First-principles data

Formula  Symmetry  Case  Method  Remark  Result  lab value
rhombohedral BiAlO3  #161  (11-20) face, 10.8-Å-thick slab  SevenNet-0 (machine-learned potential)  -  γ_surf 1.02 J m⁻²  -
Ge2SiC  #156  -  PBEsol  -  near-Fermi-level density of states (DOS, window half-width ≈ 0.2 eV) 0.202 states/eV per atom  -
Ba3P  P-31m  K substituting for Ba, 1 in 18  BLYP  -  near-Fermi-level density of states (DOS, window half-width ≈ 0.4 eV) 0.724 states/eV per atom  -
In4GaSb4P  #44  -  PET-OMAD-S (machine-learned potential)  -  cell volume per atom 31.2 Å^3/atom  -
InAl3N4  #8  Vac_Al (q = 0) (site 1 of 3), 32-atom host supercell, chemical potentials taken from the elemental phases  PET-OMat-S (machine-learned potential)  -  defect formation enthalpy ΔHf 8.40 eV  -
Sb4S3Te3  #8  -  PBE+D3(BJ)  -  hole conductivity effective mass (directional harmonic mean) 0.257 m_e  -
Ti2NbN3  I4/mmm  (001) surface, 12.8 Å film  r2SCAN+rVV10  -  work function Φ 3.15 eV  -
delta-hafnium(III) nitride  -  (001) face, 6.8-Å-thick slab  PBE  -  γ_surf 1.43 J m⁻²  -
Mo2S2SeTe  -  Fe substituting for Mo (next to 3 S, 2 Se and 1 Te) in a sheet, 25% Fe  LDA  -  M_tot per cell 2 μB; maximum local spin moment 1.604 μB  -
Sc2In2AlN5  #44  Sc_In (q = 0) (site 2 of 2), 30-atom host supercell, chemical potentials taken from the elemental phases  PBE  doubtful: it includes the strain energy of another functional's geometry  defect formation enthalpy ΔHf -5.06 eV  -
NaLi3Nb4O12  R3  -  PBE  -  effective mass of electrons 2.34 m_e  -
CuPt-ordered InGaAs2  -  (11-20) face, 8.4-Å-thick slab  LDA  -  ionization energy 5.02 eV  -
WMo  Imma  (001) surface, 9.0 Å film  r²SCAN  -  work function Φ 4.76 eV  -
WMoS2Se2  #6  -  optB88-vdW  doubtful: it includes the strain energy of another functional's geometry  formation enthalpy -0.81 eV per atom  -
ScSi2TaO8  #119  Vac_O (q = 0) (site 1 of 2), 36-atom host supercell, chemical potentials taken from the elemental phases  rSCAN  doubtful: it includes the strain energy of another functional's geometry  defect formation enthalpy ΔHf 6.20 eV  -
alpha-quartz SiO2  P3221  (0001) surface, 9.2 Å film  HSE06@PBE  -  ionization energy 9.77 eV  SiO2 (amorphous): ionisation energy 9.4 eV
Ti2CN  #166  Vac_N (q = 0), supercell size: 28 atoms  LDA  -  near-Fermi-level density of states (DOS, window half-width ≈ 0.4 eV) 0.291 states/eV per atom  -
BiSbN2F2  #15  Bi_Sb (q = 0), 24-atom host supercell, chemical potentials taken from the elemental phases  r²SCAN  doubtful: it includes the strain energy of another functional's geometry  defect formation enthalpy ΔHf 2.02 eV  -
InGa2P2As  #44  (100) face, 6.1-Å-thick slab  PBEsol  -  ionization energy 5.20 eV  -
PtNiSi2  -  film with its surfaces parallel to the (010) planes, ≈12-Å-thick layer with the outermost Pt substituted by Ir, indices in the ordered crystal's lattice basis  PBEsol  -  work function Φ 4.87 eV  -
Zn2HfSnO6  #146  -  TASK  -  effective mass of electrons 0.36 m_e  -
Li2PtSb  F-43m  (110) surface, 9.0 Å film  MACE-MPA-0 (machine-learned potential)  -  γ_surf 0.60 J m⁻²  -
hcp copper  -  (0001) face, 4.2-Å-thick slab  PBE  -  work function Φ 4.76 eV  Cu (Fm-3m): work function 4.48 eV (clean surface)
CoWP  Pnma  (001) surface, 6.7 Å film  PBEsol  -  average nearest-neighbor distance ⟨dNN⟩ 2.235 Å; height difference between the highest and lowest nuclei in the film 5.446 Å; shortest interatomic distance d_min 2.139 Å  -
ZnSn3O4  #107  freestanding sheet, 2-layer  r2SCAN+D3(BJ)-ATM  doubtful  electron affinity χ 3.67 eV  -
ZnSiCS  R3m  -  PBEsol  without LO-TO splitting  highest Γ-point phonon frequency 681 1/cm  -
LiPd2Sn  #225  Sn_Li (q = 0), 32-atom host supercell, chemical potentials taken from the elemental phases  r²SCAN  -  defect formation enthalpy ΔHf 1.50 eV  -
simple cubic germanium  -  (001) face, 16.3-Å-thick slab  PBE  -  γ_surf 0.37 J m⁻²  Ge (Fd-3m): surface energy 1.06 J/m² ({111} implied)
hexagonal lutetium disilicide  -  -  PBE  -  formation enthalpy -0.41 eV per atom  -
TiP-type zirconium monoarsenide  -  -  LDA  -  near-Fermi-level density of states (DOS, window half-width ≈ 0.4 eV) 0.357 states/eV per atom  -
HfZrTi2N2  #65  -  PET-OMat-S (machine-learned potential)  -  lowest zone-centre optic mode frequency (negative when imaginary) 56.86 1/cm  -
Ge2SeTe  #11  freestanding sheet, 2-layer  rev-vdW-DF2  -  average nearest-neighbor distance ⟨dNN⟩ 2.687 Å  -